1. N₅NbTi₄ (I4/mmm): SevenNet-0 (machine-learned potential) volume per atom 10 Å^3/atom
2. AuMn₂S₄Sn (I-42m): v2-sregTM calculated band-gap energy 0.0 eV